Simulation summary

Task: estimate the r2SCAN+rVV10 result for In7GaSe5S3 (P3m1) (3 GPa).
Answer: calculated smallest valence-to-conduction band gap at the same k-point 0.852 eV

Task: estimate the DFT (PBEsol) result for Cu2ZnGa2S5 (Cm).
Answer: calculated smallest valence-to-conduction band gap at the same k-point 0.490 eV

In the lab, CdSiAs2 (I-42d) shows a band gap of 1.55 eV (chalcopyrite, 298 K, direct).
Q: What does hybrid DFT (HSE06) give for chalcopyrite CdSiAs2?
A: The calculated smallest valence-to-conduction band gap at the same k-point is 1.478 eV and the hole conductivity effective mass (directional harmonic mean) is 0.181 m_e.

Task: estimate the evGW0@r2SCAN result for Ge3Si3N8 (R3) ((0001) in-plane biaxial strain of -1.5%).
Answer: calculated smallest valence-to-conduction band gap at the same k-point 5.479 eV

Task: estimate the revTPSS result for RbAlAsH (P63mc).
Answer: calculated smallest valence-to-conduction band gap at the same k-point 2.347 eV

Task: estimate the HSE12 result for Ba2MgSb2 (P-3m1) (remark: doubtful: the k-points may have missed a band edge, or a crossing of bands).
Answer: calculated smallest valence-to-conduction band gap at the same k-point 0.154 eV

Task: estimate the hybrid DFT (HSE06) result for Al2CS (R-3m).
Answer: calculated smallest valence-to-conduction band gap at the same k-point 1.608 eV

Task: estimate the mBJ result for α-PbO2 (Pbcn) (-1.6% uniaxial strain along [100]) (remark: doubtful: the gap is so narrow that the bands may be crossed or inverted).
Answer: calculated smallest valence-to-conduction band gap at the same k-point 0.050 eV